First-principles data

Task: estimate the LAK ΔSCF on r²SCAN geometries result for a hydroxyl's O at interstitial H (charge -1; with two electrons trapped on metals) in amorphous In-Ga-Zn-O (In:Ga:Zn = 3:2:1) (remark: a learned potential made the glass; without the cell's charged background, about 0.2 eV higher per unit of positive charge; most sites may ionize in a larger cell; some sites aren't minima in HSE06; some sites include a lasting rearrangement of the glass; most sites are probably less stable than at charge +1).
Answer: mean shift in O 1s core-electron binding energy (ΔCEBE) across 32 sites, measured from the oxygen average in the defect-free film 1.24 eV, minimum ΔEB(O 1s) over 32 sites, referenced to the mean for O in the defect-free film 0.49 eV, O 1s core-level binding energy shift relative to the O average in the defect-free film (maximum over 32 sites) 2.50 eV, mean core-level binding-energy shift ΔEB of O 1s (9 sites bonded to 2 In and 1 Ga, zero at the O average of the defect-free film) 1.39 eV, mean core-level binding-energy shift ΔEB of O 1s (3 sites bonded to 2 In and 1 Zn, zero at the O average of the defect-free film) 1.33 eV and mean O 1s core-level binding-energy shift over the 3 sites bonded to 3 In (relative to the O mean in the defect-free film) 1.17 eV

Q: What does PBEsol ΔSCF on HSE06 geometries give for an O atom (bonded to 2 Hf at 1.97 to 2.31 Å and 1 Zr at 2.16 Å; 3.5 Å from the defect's centre; 2.3 Å into the amorphous Hf0.5Zr0.5O2 from the SiO2/Hf0.5Zr0.5O2 interface nearest the channel's lower face) at interstitial H (charge -1; 4.4 Å into the amorphous Hf0.5Zr0.5O2 from the SiO2/Hf0.5Zr0.5O2 interface nearest the channel's lower face) in a stack of Hf0.5Zr0.5O2/SiO2/Si(001) (remark: atoms' shifts narrowly missed their lab check; one small model of the interface; includes a wider rearrangement of the stack; without the defect, a final state kept from drawing electrons into an empty level; not converged with the cell's size)?
A: The O 1s core-level shift relative to the same atom in the defect-free structure is -0.23 eV and the initial-state O 1s binding energy shift relative to the same atom in the defect-free structure is -0.24 eV.

Q: What does HSE06 ΔSCF give for an O atom (bonded to 1 H at 0.97 Å, 1 Al at 2.08 Å, 1 Zn at 2.08 Å and 1 Ga at 2.12 Å; bonded to the added H; 0.6 Å into the amorphous In3GaZn2O8 from the interface) at Ti on In's site with added H (charge +2; 1.9 Å into the amorphous In3GaZn2O8 from the interface) in a stack of amorphous Al2O3 on amorphous In3GaZn2O8 (remark: atoms' shifts narrowly missed their lab check; one small model of the interface)?
A: The O 1s chemical shift from the average binding energy in the bulk-like region of the amorphous In3GaZn2O8 in the absence of the defect is 2.48 eV.

Task: estimate the r²SCAN ΔSCF result for the Cl-Li pair (Cl_O–Li_Ga) in beta-gallium(III) oxide (space group C2/m) (charge -1, on the Ga site with 4 O at 1.84 to 1.87 Å and the O site with 3 Ga at 1.84 to 1.94 Å, atom: O with 2 Ga at 1.78 to 1.83 Å and 1 Li at 1.81 Å, 1.8 Å from the defect) (remark: such values missed their lab check).
Answer: O 1s BE shift referenced to the same crystallographic site in the pristine host -1.68 eV, ΔEB(O 1s) relative to the perfect-crystal O site average -1.55 eV, initial-state contribution to the O 1s core-level shift relative to the same site in the perfect crystal -1.77 eV and core-hole screening component of the oxygen 1s XPS chemical shift vs. the same crystallographic site in the defect-free crystal 0.09 eV

Q: What does HSE06 ΔSCF on r²SCAN geometries give for an O atom (neighbours In at 2.14 Å (which has 6 O), In at 2.14 Å (5 O), Zn at 2.15 Å (5 O), In at 2.25 Å (6 O)) in a-InZnO (In:Zn = 5:1) (pristine, quenched model 6) (remark: not checked against measurements; a learned potential made the glass)?
A: The XPS chemical shift ΔEb of the O 1s level relative to its mean in the defect-free film is 0.01 eV.

Task: estimate the HSE06 ΔSCF result for an O atom (bonded to 1 H at 1.00 Å and 2 Hf at 2.07 to 2.21 Å; bonded to the added H; 2.2 Å into the amorphous HfO2 from the interface) at an O vacancy with added 2 H (charge +4; 1.8 Å into the amorphous HfO2 from the interface) in a stack of amorphous HfO2 on amorphous InGaZn4O7 (remark: atoms' shifts narrowly missed their lab check; one small model of the interface; includes a wider rearrangement of the stack; the passivant doesn't stay bonded at the defect).
Answer: O 1s chemical shift from the average binding energy in the bulk-like region of the amorphous HfO2 in the absence of the defect 2.43 eV

Task: estimate the r²SCAN ΔSCF result for the Si-H pair (Si_Y–H_i) in cubic yttria (space group Ia-3) (charge 0, on the Y site with 6 O at 2.28 Å, atom: O with 1 Si at 1.68 Å and 3 Y at 2.40 to 2.55 Å, 1.7 Å from the defect) (remark: such values missed their lab check).
Answer: O 1s core-level shift relative to the perfect crystal 1.36 eV, O 1s initial-state CLS vs. defect-free bulk 0.96 eV and final-state term of the O 1s CLS (referenced to the defect-free bulk) 0.40 eV

Q: What does PBEsol ΔSCF on HSE06 geometries give for an O atom (bonded to 1 Si at 1.64 Å and 1 Sb at 2.02 Å with an angle of 144°; bonded to the added Sb; 0.3 Å into the amorphous HfO2 from the interface) at a Si dangling bond (backed by two Si and one O) with Sb in place of the Si (charge 0; 0.1 Å into the Si from the interface) in a stack of HfO2-covered Si(001) (remark: atoms' shifts narrowly missed their lab check; one small model of the interface)?
A: The O 1s chemical shift from the average binding energy in the bulk-like region of the amorphous HfO2 in the absence of the defect is 0.14 eV, the initial-state contribution to the O 1s core-level shift relative to the mean line position inside defect-free amorphous HfO2 is 0.49 eV and the final-state contribution to the O 1s core-level shift relative to the mean line inside defect-free amorphous HfO2 is -0.35 eV.

Task: estimate the HSE06 ΔSCF on r²SCAN+rVV10 geometries result for an O atom (bonded to H and C; donating an H bond to O) of intact adsorbed hexafluoroacetylacetone (enol) on bare Cu2O (111) substrate (coverage = 0.81/nm2) (remark: not checked against measurements; another termination may be more stable; the surface is metastable, as it has a lower form; includes a rearrangement of the slab; at best metastable, as a reacted form is lower).
Answer: O 1s core-level shift (CLS) vs. O bonded to H and C in gas-phase Hhfac -2.76 eV

Task: estimate the LAK ΔSCF on r²SCAN geometries result for an O atom (bonded to 1 Hf at 1.97 Å and 2 Mo at 2.00 to 2.08 Å; 4.1 Å from the defect's centre; 1.2 Å outside the electrode's outer plane) at Al on Hf's site (3.3 Å into the monoclinic HfO2(010) from the electrode's outer plane) in a stack of monoclinic HfO2(010) sandwiched between Mo(110) electrodes with 5.6 additional O atoms/nm² (remark: atoms' shifts narrowly missed their lab check; one small model of the interface; atoms move off their sites; the shift's zero is unsure by a few tenths of an eV).
Answer: O 1s CLS vs. the average BE 3–5.5 Å from the metal in defect-free m-HfO2(010) -0.28 eV

Task: estimate the PBEsol ΔSCF on r²SCAN geometries result for the P-vacancy pair (P_Si–Va_Hf) in zircon-type hafnium silicate (charge -3, atom: O with 1 Si at 1.58 Å and 1 Hf at 2.05 Å, 2.2 Å from the defect) (remark: such values missed their lab check).
Answer: O 1s core-level shift relative to the perfect crystal -2.10 eV

Task: estimate the PBEsol ΔSCF on HSE06 geometries result for an O atom (bonded to 3 Al at 1.76 to 1.83 Å; 3.4 Å from the defect's centre; 4.1 Å into the amorphous Al2O3 from the interface) at an O vacancy with 2 N in place of 2 O beside it (charge 0; 0.7 Å into the amorphous Al2O3 from the interface) in a stack of a-Al2O3 on a-InGaZn4O7 (remark: atoms' shifts narrowly missed their lab check; one small model of the interface; includes a wider rearrangement of the stack; atoms move off their sites).
Answer: O 1s chemical shift from the average binding energy in the bulk-like region of the amorphous Al2O3 in the absence of the defect -0.37 eV, initial-state contribution to the O 1s core-level shift relative to the mean line position inside defect-free amorphous Al2O3 -0.48 eV and final-state contribution to the O 1s core-level shift relative to the mean line inside defect-free amorphous Al2O3 0.11 eV

Task: estimate the PBEsol ΔSCF on r²SCAN+rVV10 geometries result for an O atom (bonded to H and C; donating an H bond to O) of intact adsorbed HCOOH on hydroxylated monoclinic HfO2(-111), with 2.3 terminal OH, 2.3 bridging OH and 2.3 H2O per nm² (coverage 0.76 per nm²) (remark: not checked against measurements; at best metastable, as a reacted form is lower).
Answer: O 1s binding energy shift relative to O bonded to H and C in gas-phase HCOOH -2.61 eV

Q: What does PBEsol ΔSCF on HSE06+D3(BJ) geometries give for an O atom (bonded to 2 H at 1.00 to 1.01 Å and 1 Al at 1.99 Å; 2.3 Å from the defect's centre; 1.0 Å into the amorphous Al2O3 from the interface) at an O dangling bond (backed by one Al) (charge -1; 1.4 Å into the amorphous Al2O3 from the interface) in a stack of a-Al2O3-coated WSe2 monolayer (remark: atoms' shifts narrowly missed their lab check; one small model of the interface; includes a wider rearrangement of the stack; a bond of the stack has broken)?
A: The O 1s core-level shift relative to the same atom in the defect-free structure is 0.77 eV, the initial-state O 1s binding energy shift relative to the same atom in the defect-free structure is 0.52 eV and the final-state component of the O 1s CLS vs. the same atom in the defect-free cell is 0.25 eV.

Task: estimate the r²SCAN ΔSCF on r²SCAN+rVV10 geometries result for an O atom (in C11H20O2; bonded to C, and to Si of the surface; accepting an H bond from O) of reacted 2,2,6,6-tetramethyl-3,5-heptanedione (enol) (turned into C12H23O2 (with CH3 from the slab, on Si)) on amorphous SiO2 with 2.1 OSiMe3 and 2.1 OH per nm² (coverage 0.69 per nm²) (remark: not checked against measurements; one small patch, and a learned potential made the glass; the surface is metastable, as it has a lower form; other products may be lower).
Answer: core-level O 1s binding-energy shift (relative to O bonded to C in gaseous Hthd) -0.45 eV, initial-state part of the O 1s shift (relative to O bonded to C in gaseous Hthd) 0.04 eV and final-state (screening) part of the O 1s shift (relative to O bonded to C in gaseous Hthd) -0.49 eV

Q: What does HSE06 ΔSCF on r²SCAN geometries give for the Sc-vacancy pair (Sc_Zr–Va_O) in m-zirconium dioxide (charge -1, on the O site with 4 Zr at 2.15 to 2.27 Å, atom: O with 2 Zr at 2.03 to 2.12 Å and 1 Sc at 2.05 Å, 2.0 Å from the defect) (remark: such values missed their lab check)?
A: The O 1s BE shift referenced to the same crystallographic site in the pristine host is -0.47 eV and the ΔEB(O 1s) relative to the perfect-crystal O site average is -0.72 eV.

Q: What does PBEsol ΔSCF on HSE06+D3(BJ) geometries give for an O atom (bonded to 3 Hf at 2.02 to 2.13 Å; 1.8 Å from the defect's centre; 3.3 Å into the amorphous HfO2 from the interface) at an O vacancy (charge +2; 4.2 Å into the amorphous HfO2 from the interface) in a stack of a-HfO2-coated MoS2 monolayer (remark: atoms' shifts narrowly missed their lab check; one small model of the interface)?
A: The O 1s chemical shift from the average binding energy in the bulk-like region of the amorphous HfO2 in the absence of the defect is 0.84 eV, the initial-state contribution to the O 1s core-level shift relative to the mean line position inside defect-free amorphous HfO2 is 0.85 eV and the final-state contribution to the O 1s core-level shift relative to the mean line inside defect-free amorphous HfO2 is -0.01 eV.

Q: What does LAK ΔSCF on r²SCAN geometries give for an O atom (neighbours Ga at 1.88 Å (which has 4 O), Ga at 1.89 Å (4 O), Ga at 1.98 Å (4 O); 2.21 Å from the defect) at an O vacancy (charge +2; the missing O was bonded to 1 In and 2 Ga; nearest metals Ga at 2.1 Å, Ga at 2.4 Å, In at 2.5 Å, Ga at 3.6 Å and Ga at 3.6 Å) in amorphous In-Ga oxide (In:Ga = 1:5) (remark: not checked against measurements; a learned potential made the glass; includes a lasting rearrangement of the glass; without the cell's charged background, about 0.2 eV higher per unit of positive charge)?
A: The XPS chemical shift ΔEb of the O 1s level relative to its mean in the defect-free film is 1.07 eV.

Task: estimate the PBEsol ΔSCF on HSE06 geometries result for an O atom (bonded to 2 Si at 1.61 to 1.65 Å with an angle of 148°; 2.2 Å from the defect's centre; 1.1 Å into the amorphous SiO2 from the Si/SiO2 interface at the channel's upper face) at an O vacancy (charge 0; 0.1 Å into the amorphous SiO2 from the Si/SiO2 interface at the channel's upper face) in a stack of HfO2/SiO2/Si(001) (remark: atoms' shifts narrowly missed their lab check; one small model of the interface).
Answer: O 1s core-level shift relative to the mean binding energy inside the defect-free amorphous SiO2 on the channel's upper face -0.59 eV, O 1s shift, initial-state part, relative to the mean line inside the defect-free amorphous SiO2 on the upper face of the channel 0.03 eV and final-state (screening) part of the O 1s shift relative to the mean line inside the amorphous SiO2 on the channel's upper face without the defect -0.62 eV

Task: estimate the PBEsol ΔSCF on HSE06 geometries result for an O atom (bonded to 1 Ga at 1.84 Å and 2 In at 2.12 to 2.17 Å; 5.5 Å from the defect's centre; 3.4 Å into the amorphous InGaZnO4 from the other interface) at an O vacancy (charge 0; 6.5 Å into the amorphous InGaZnO4 from the interface) in a stack of a-HfO2 on a-InGaZnO4 (remark: atoms' shifts narrowly missed their lab check; one small model of the interface).
Answer: O 1s core-level shift relative to the same atom in the defect-free structure -0.08 eV, initial-state O 1s binding energy shift relative to the same atom in the defect-free structure -0.05 eV and final-state component of the O 1s CLS vs. the same atom in the defect-free cell -0.03 eV

Task: estimate the r²SCAN ΔSCF result for an O atom (neighbours Ga at 1.89 Å (which has 4 O), Ga at 1.95 Å (5 O), In at 2.11 Å (6 O)) in a-InGaO (In:Ga = 2:1) (pristine, quenched model 8) (remark: not checked against measurements; a learned potential made the glass).
Answer: XPS chemical shift ΔEb of the O 1s level relative to its mean in the defect-free film 0.40 eV

Task: estimate the LAK ΔSCF on r²SCAN geometries result for an O atom (of a hydroxyl; neighbours Ga at 1.88 Å (which has 4 O), Zn at 2.07 Å (4 O); H at 0.969 Å; 0.97 Å from the defect) at interstitial H (charge -1; as a hydroxyl; nearest metals Ga at 2.4 Å, Zn at 2.6 Å, In at 3.0 Å, Ga at 3.1 Å and Ga at 3.5 Å) in amorphous In-Ga-Zn oxide (In:Ga:Zn = 1:2:1) (remark: a learned potential made the glass; it may ionize in a larger cell; metals trap two of the electrons, and in HSE06 such forms are almost never as stable as charge +1; without the cell's charged background, about 0.2 eV higher per unit of positive charge).
Answer: XPS chemical shift ΔEb of the O 1s level relative to its mean in the defect-free film 1.92 eV

Q: What does LAK ΔSCF on r²SCAN geometries give for an O atom (neighbours Ga at 1.87 Å (which has 4 O), Ga at 1.88 Å (4 O), Ga at 1.91 Å (3 O); 2.73 Å from the defect) at interstitial H (charge -1; as H on metal; nearest metals Ga at 1.6 Å, Zn at 2.2 Å, Zn at 2.8 Å, Ga at 2.9 Å and Ga at 3.0 Å) in a-GaZnO (Ga:Zn = 5:1) (remark: not checked against measurements; a learned potential made the glass; usually not the lowest form at this charge; without the cell's charged background, about 0.2 eV higher per unit of positive charge)?
A: The XPS chemical shift ΔEb of the O 1s level relative to its mean in the defect-free film is 0.75 eV.

Q: What does LAK ΔSCF on r²SCAN geometries give for an O atom (neighbours Ga at 1.85 Å (which has 4 O), Ga at 1.88 Å (4 O), Zn at 1.96 Å (4 O); 3.54 Å from the defect) at an O vacancy (charge 0; the missing O was bonded to 1 Ga and 3 Zn; nearest metals Zn at 1.2 Å, Ga at 1.4 Å, Zn at 3.0 Å, Zn at 3.2 Å and Ga at 3.2 Å) in amorphous In-Ga-Zn-O (In:Ga:Zn = 1:3:2) (remark: not checked against measurements; a learned potential made the glass; includes a lasting rearrangement of the glass)?
A: The XPS chemical shift ΔEb of the O 1s level relative to its mean in the defect-free film is -0.04 eV.

Task: estimate the r²SCAN ΔSCF result for an O atom (neighbours Zn at 1.87 Å (which has 4 O), Ga at 1.88 Å (5 O), Zn at 1.95 Å (4 O)) in a-GaZnO (Ga:Zn = 2:1) (pristine, quenched model 8) (remark: not checked against measurements; a learned potential made the glass).
Answer: XPS chemical shift ΔEb of the O 1s level relative to its mean in the defect-free film -0.75 eV

Task: estimate the PBEsol ΔSCF on r²SCAN+rVV10 geometries result for an O atom (in CHO2; bonded to C, and to In of the surface; one of 2 alike) of reacted HCOOH (split into CHO2 (on In) and H (on O)) on bare bixbyite In2O3(111) (coverage 0.56 per nm²) (remark: not checked against measurements; other products may be lower).
Answer: ΔBE(O 1s) vs. O bonded to C in HCOOH(g) -1.65 eV

Q: What does LAK ΔSCF on r²SCAN geometries give for the O atom (of those within 4 Å) whose 1s level changes most at an O vacancy (charge +2) in amorphous In-Ga-Zn-O (In:Ga:Zn = 10:1:1) (remark: not checked against measurements; a learned potential made the glass; without the cell's charged background, about 0.2 eV higher per unit of positive charge; some sites aren't minima in HSE06; some sites include a lasting rearrangement of the glass)?
A: The mean O 1s core-level binding-energy shift over the 10 sites bonded to 4 In (relative to the O mean in the defect-free film) is 0.29 eV.

Task: estimate the HSE06 ΔSCF on r²SCAN geometries result for an O atom (neighbours Ga at 1.86 Å (which has 4 O), Ga at 1.87 Å (5 O), Ga at 1.91 Å (4 O); 3.06 Å from the defect) at an O vacancy (charge +2; the missing O was bonded to 2 Ga; nearest metals Ga at 1.9 Å, Ga at 2.7 Å, Ga at 2.8 Å, In at 2.8 Å and Ga at 3.1 Å) in amorphous In-Ga oxide (In:Ga = 1:2) (remark: not checked against measurements; a learned potential made the glass; without the cell's charged background, about 0.2 eV higher per unit of positive charge).
Answer: XPS chemical shift ΔEb of the O 1s level relative to its mean in the defect-free film 0.54 eV

Task: estimate the HSE06 ΔSCF on r²SCAN geometries result for an O atom (of a hydroxyl; neighbours In at 2.16 Å (which has 6 O), In at 2.17 Å (5 O), In at 2.33 Å (5 O); H at 0.990 Å; 0.99 Å from the defect) at interstitial H (charge +1; as a hydroxyl; nearest metals In at 2.6 Å, In at 2.6 Å, In at 2.7 Å, Zn at 2.8 Å and Zn at 2.9 Å) in a-InZnO (In:Zn = 2:1) (remark: a learned potential made the glass; without the cell's charged background, about 0.2 eV higher per unit of positive charge).
Answer: XPS chemical shift ΔEb of the O 1s level relative to its mean in the defect-free film 2.03 eV

Q: What does HSE06 ΔSCF on r²SCAN geometries give for an O atom (neighbours Zn at 1.94 Å (which has 4 O), Zn at 1.95 Å (4 O), Zn at 2.06 Å (4 O), In at 2.07 Å (5 O)) in a-InZnO (In:Zn = 1:2) (pristine, quenched model 6) (remark: not checked against measurements; a learned potential made the glass)?
A: The XPS chemical shift ΔEb of the O 1s level relative to its mean in the defect-free film is 0.16 eV.

Task: estimate the HSE06 ΔSCF result for an O atom (bonded to 3 Al at 1.77 to 1.80 Å; 2.3 Å from the defect's centre; 2.7 Å into the amorphous Al2O3 from the interface) at an O vacancy (charge 0; 1.7 Å into the amorphous Al2O3 from the interface) in a stack of Al2O3/cation-terminated In0.5Ga0.5As(001) (remark: atoms' shifts narrowly missed their lab check; one small model of the interface; the alloy is an ordered stand-in; includes a wider rearrangement of the stack; its carriers may lie in a trap of the stack's own).
Answer: O 1s core-level shift relative to the same atom in the defect-free structure 1.53 eV

Q: What does LAK ΔSCF on r²SCAN geometries give for an O atom (neighbours Ga at 1.86 Å (which has 4 O), Ga at 1.96 Å (4 O), In at 2.06 Å (6 O); 3.01 Å from the defect) at an O vacancy with one H 2.1 Å away (charge -1; as H on metal; the missing O was bonded to 2 In and 1 Ga; the metals nearest to the vacant site are Ga at 1.6 Å, In at 2.0 Å, In at 2.2 Å, In at 3.7 Å and Ga at 3.7 Å) in a-InGaO (In:Ga = 1:1) (remark: not checked against measurements; a learned potential made the glass; it may ionize in a larger cell; metals trap two of the electrons, and in HSE06 such forms are almost never as stable as charge +1; without the cell's charged background, about 0.2 eV higher per unit of positive charge)?
A: The XPS chemical shift ΔEb of the O 1s level relative to its mean in the defect-free film is -0.54 eV.